Compound	Symmetry	Theory	Bulk modulus [GPa]
Fe3ReO8	C2	r²SCAN	90
Al2Mo4O9	P-3	r2SCAN+U	211